Computed values

1. monoclinic Ca6Te5Se [C2/m, #12], (131) surface, Ca6Te5Se termination above Ca6Te5Se, from the bulk band edges: r²SCAN+rVV10 E_vac − E_VBM 4.75 eV
2. orthorhombic Ca2TiO4 (calcium titanium oxide) [Pnma, #62], F substitutional on O (F_O), site 8d at 0.16 0.54 0.28, in the growth that favours it most: r²SCAN with HSE06 band edges energy of defect formation with the Fermi level at the gap centre -0.26 eV
3. wurtzite AlN [P63mc], Li on Al's site next to Zn on Al's site: PBE0 E(0/+1) - E_VBM 0.68 eV, E(-1/0) - E_VBM 1.29 eV, E(-2/-1) - E_VBM 2.04 eV, E(-3/-2) - E_VBM 3.10 eV
4. L12 Ni3Cu, (110) surface, NiCu termination above 2 Ni: DFT-r2SCAN vacuum work function 4.56 eV